Q: What does MACE-MPA-0 (machine-learned potential) give for Au2 B2 C1 U1 [I4/mmm, tetragonal]?
A: The average volume per atom is 13 Å³ per atom.